Formula  System  Method  Remark  Result
a-Ta$_2$O$_5$ between two TiN(001) contacts (5.2 extra O/nm²)  added C atom (bonded to 1 N at 1.39 Å and 4 Ti at 2.15 to 2.25 Å; in the electrode's outer plane) at C on O's site (in the electrode's outer plane) in a stack  r2SCAN ΔSCF  atoms' shifts narrowly missed their lab check; one small model of the interface; includes a wider rearrangement of the stack; atoms move off their sites; the oxide's binding energies are probably too high  C 1s BE (vs. E$_F$, calibrated to one measured line) 283.54 eV
Ir(111) surface with a 1/4 ML (2×2) oxygen overlayer in fcc hollow sites  C atom (bonded to N and 3 C) of intact adsorbed tBuNH2, surface concentration Γ = 0.98 nm⁻²  PBEsol ΔSCF on r2SCAN+rVV10 geometries  its lab check passed, but had no case like this  C 1s binding energy (referenced to the Fermi level, calibrated to one measured line) 285.91 eV